Simulation summary

[CCSD(T) at the basis limit] pathway for Ga(CH3) insertion into the H3Si-SiH3 bond: barrier to insertion = 95.20 kJ/mol, reaction energy E_rxn = -80.48 kJ/mol, singlet–triplet gap of the inserting species = 222.51 kJ/mol
[PET-MAD (a learned potential, unrelaxed)] substitutional B on Si site 4 of plane 4, with 4 Si nearest neighbors, in sample 14 of an amorphous Ti0.50Si0.50 contact to Si: ΔE_seg (bulk reference) = -0.0364 eV
[PET-MAD (a learned potential)] Cu Σ9(221) grain boundary: interfacial energy of the grain boundary = 0.876 J m⁻², excess volume Vex = 0.253 Å
[PET-MAD (a learned potential)] O hopping along Si⁴⁺-O-Si⁴⁺ in amorphous SiO2, model D (across 40: Si-O-Si 142°): final-state energy relative to the initial state of the hop = 0.000 eV, migration energy = 1.60 eV
[a tunnelling model on r2SCAN (VASP, relaxed)] substitutional Sb on Si site 1 of plane 1, with 4 Si nearest neighbors, in sample 1 of an amorphous Pt0.50Si0.50 contact to Si: log10 of the specific contact resistance in Ω cm² = -9.10
[PET-MAD (a learned potential)] P hopping along Si³⁺-O-Si⁴⁺ at a thick rough Si(001)/SiO2 interface, model E (across 7: Si-O-Si 129°): defect formation energy E_form, taking the atom in crystalline silicon as the reference = 3.52 eV, migration energy = 1.00 eV
[r2SCAN (VASP, relaxed)] S for Si in plane 3 (site 1, with 4 Si as neighbours) at a contact of amorphous Ti0.50Si0.50 on Si, wide sample 7: ΔE_seg (bulk reference) = -1.77 eV, ΔSBH for electrons = -0.205 eV, dopant-induced volume change ΔV = -2.69 Å3
[PET-MAD (a learned potential, unrelaxed)] Se_Si impurity at film site 1 in wide sample 4 of the Si/a-Ti0.50Si0.50 interface (local coordination 2 Ti + 4 Si): ΔE_seg (bulk reference) = -1.40 eV
[PET-MAD (a learned potential)] O hopping along Si³⁺-BH(for O)-Ge(for Si⁴⁺) at a Si(110)/SiO2 interface, model D (across 32: Si-O-Si 178°): defect formation energy E_form, taking the atom in crystalline silicon as the reference = -1.43 eV, final-state energy relative to the initial state of the hop = 1.31 eV
[HSE06 (VASP, k points: 12)] oxygen on Rh(111): oxygen adsorption energy (θ = 1/4 ML) = -1.57 eV, oxygen adsorption energy for the coverage step from 1/4 to 1/2 ML = -1.18 eV, adsorption-induced work-function shift ΔΦ at θ = 1/4 ML = 0.85 eV
[HSE06 (VASP, on a learned potential's structure)] O hopping along Ge(for Si³⁺)-CH2(for O)-Ge(for Si⁴⁺) at a Si(001)/SiO2 interface, model A (across 1: Si-O-Si 118°): defect formation energy E_form, taking the atom in crystalline silicon as the reference = 1.68 eV, migration energy = 2.09 eV
[PET-MAD (a learned potential)] chemisorbed O on 1 ML of V on Zn-covered Cu(111) strained by -2%: oxygen adsorption energy (θ = 1/4 ML) = -5.83 eV, oxygen adsorption energy for the coverage step from 1/4 to 1/2 ML = -5.47 eV, oxygen adsorption energy for the coverage step from 1/2 to 1 ML = -3.42 eV, ν⊥(O) at 1/4 ML = 592 cm-1
[BEEF-vdW (VASP)] O/Nb(110): oxygen adsorption energy (θ = 1/4 ML) = -4.72 eV, oxygen adsorption energy for the coverage step from 1/4 to 1/2 ML = -4.47 eV, oxygen adsorption energy for the coverage step from 1/2 to 1 ML = -3.68 eV, adsorption-induced work-function shift ΔΦ at θ = 1/4 ML = -0.0043 eV
[a tunnelling model on r2SCAN (VASP, relaxed)] substitutional Ga on Ge site 8 of plane 5, with 1 Ge and 3 Si nearest neighbors, in wide sample 3 of an amorphous Ti0.50(Si,Ge)0.50 contact to Si0.5Ge0.5: log10 of the specific contact resistance in Ω cm² = -9.28
[PET-MAD (a learned potential)] (10-14) grain boundary in Ru, second form, with C in hole 1 and C in hole 3 and C for its tight atom: E_seg per defect = -0.743 eV, interfacial energy of the grain boundary = 0.311 J m⁻², excess volume Vex = 0.651 Å
[PET-MAD (a learned potential)] Si hopping along Si¹⁺-O-Si²⁺ at a Si(110)/SiO2 interface, model C (across 20: Si-O-Si 139°) at +3.2% strain: defect formation energy E_form, taking the atom in crystalline silicon as the reference = 1.90 eV, final-state energy relative to the initial state of the hop = 0.700 eV
[PET-MAD (a learned potential, unrelaxed)] Sb for Si in plane 1 (site 1, with 1 Ti and 4 Si as neighbours) at a contact of amorphous Ti0.50Si0.50 on Si, sample 27: ΔE_seg (bulk reference) = -0.0399 eV
[PET-MAD (a learned potential)] P-doped Ir Σ11(113) grain boundary with one loose-site substitution per 2-fold cell: E_seg per defect = -0.113 eV, interfacial energy of the grain boundary = 0.377 J m⁻², excess volume Vex = 0.720 Å
[a tunnelling model on HSE06+SOC] sulfur replacing silicon at site 3 (surrounded by 1 Hf and 4 Si) in atomic plane 1 of sample 4 of an amorphous Hf0.50Si0.50 contact on silicon: log10 of the specific contact resistance in Ω cm² = -9.14
[HSE06+SOC] substitutional Ga on Si site 5 (6 Ti and 2 Si neighbors) in the film of the amorphous Ti0.50Si0.50/Si contact (sample 6): ΔE_seg (bulk reference) = -0.633 eV, ΔSBH for electrons = 0.013 eV
[PET-MAD (a learned potential)] a Σ19(331) grain boundary in Rh, second form, with H in hole 3 and Si for its tight atom: E_seg per defect = -0.412 eV, excess volume Vex = 1.32 Å
[PET-MAD (a learned potential)] Ru (10-12) grain boundary with substitutional O at the tight site: E_seg per defect = -1.67 eV, excess volume Vex = 0.537 Å
[DFT-HSE06] aluminum jump along Ge-O-Si(IV), with Ge replacing Si(III), across the 159° Si-O-Si linkage no. 40 in model A of the Si(111)–SiO2 interface: final-state energy relative to the initial state of the hop = 0.972 eV, migration energy = 1.55 eV
[PET-MAD (a learned potential, unrelaxed)] substitutional S on Ge site 3, coordinated by 1 Ti, 2 Ge and 1 Si, in atomic layer 1 of the Si0.5Ge0.5/amorphous Ti0.50(Si,Ge)0.50 interface (sample 20): ΔE_seg (bulk reference) = -1.43 eV
[OrbMol (a learned potential, on PBE0 structures)] pathway for Ga(NH2) insertion into the H3Si-SnH3 bond: barrier to insertion = 116.88 kJ/mol, reaction energy E_rxn = -6.20 kJ/mol
[PET-MAD (a learned potential)] Pb migration along the Si⁰–Si³⁺–O path at the Si(110)/SiO2 interface (model A, entry 8, Si–Si = 2.34 Å, Si–O–Si = 134°): defect formation energy E_form, taking the atom in crystalline silicon as the reference = 3.74 eV, final-state energy relative to the initial state of the hop = -1.92 eV
[r2SCAN (VASP)] O/Re(0001): oxygen adsorption energy (θ = 1/4 ML) = -3.76 eV, oxygen adsorption energy for the coverage step from 1/4 to 1/2 ML = -3.69 eV, adsorption-induced work-function shift ΔΦ at θ = 1/4 ML = 0.16 eV, ν⊥(O) at 1/4 ML = 563 cm-1
[r2SCAN (CP2K, on a learned potential's structure)] a Σ5(210) grain boundary in Rh with P in hole 1: resistance-area product = 0.516 fΩ m²
[r2SCAN (VASP, relaxed)] substitutional Sb on Si site 2 of plane 4, with 4 Si nearest neighbors, in sample 1 of an amorphous Hf0.50Si0.50 contact to Si: ΔE_seg (bulk reference) = -0.316 eV, ΔSBH for electrons = -0.686 eV, dopant-induced volume change ΔV = 7.84 Å3
[a tunnelling model on r2SCAN (VASP, relaxed)] Se-doped a-Ti0.50(Si,Ge)0.50/Si0.5Ge0.5 contact sample 13 (dopant on Si site 2, plane 4, coordination: 2 Ge + 2 Si): log10 of the specific contact resistance in Ω cm² = -9.50
[OrbMol (a learned potential, on PBE0 structures)] pathway for GeH2 insertion into the H3Si-OH bond: binding energy (BE) of the intermediate complex = 54.05 kJ/mol, barrier to insertion = 18.39 kJ/mol, reaction energy E_rxn = -100.47 kJ/mol
[PET-MAD (a learned potential)] a (10-13) grain boundary in Ru with F in hole 1 and Si for its tight atom: E_seg per defect = -0.603 eV, interfacial energy of the grain boundary = -0.245 J m⁻², excess volume Vex = 1.01 Å